Sb replacing Se in 2H β-gallium selenide was studied in r²SCAN+rVV10 with HSE06 band edges, where its emission width at 300 K (electron capture at charge 0) equals 0.28 eV.

K replacing Ba in Ba2NdSbO6 (R-3) was studied in DD-RSH-CAM (remark: 4f levels left out), where its transition level above valence band (+1/0) equals 1.52 eV, its transition level below conduction band (+1/0) equals 5.62 eV, its transition level above valence band (0/-1) equals 1.55 eV and its transition level below conduction band (0/-1) equals 5.59 eV.

A vanadium interstitial in zircon lutetium orthovanadate was studied in r²SCAN with HSE06 band edges, where its transition level above valence band (+5/+4) equals 0.70 eV, its transition level below conduction band (+5/+4) equals 3.78 eV, its transition level above valence band (+4/+3) equals 1.15 eV, its transition level below conduction band (+4/+3) equals 3.33 eV, its transition level above valence band (+3/+2) equals 2.10 eV and its transition level below conduction band (+3/+2) equals 2.38 eV.

an YCuSe2(100) slab (C2/m) (Cu termination above Se) was studied in r2SCAN meta-GGA, where its outer atoms move out from slab middle (Cu) equals -0.44 Å.